First-principles data

optB88-vdW//r2SCAN+rVV10 predicts that the reaction O-H* + HfCp(NMe2)3 → O-Hf(C5H5)(NMe2)2* + HNMe2 (HfCp(NMe2)3 = (cyclopentadienyl)tris(dimethylamido)hafnium) at a full inhibitor layer of 1-octanethiol (bound by OctSH + OH* → C8H17S* + H2O; 4.2 per nm²) on a-HfO₂ (6.7 OH/nm²) (1.19 nm² cell) (remark: not checked against measurements; from a constrained structure, not a true saddle; one patch of a glass that a learned potential made) has a saddle-point energy relative to the isolated reactants of 12.40 eV, an activation energy from the adsorbed state of 13.38 eV and a ΔE‡ shift of the TS level by the inhibitor (inhibited − uninhibited, best site on each) of 14.14 eV.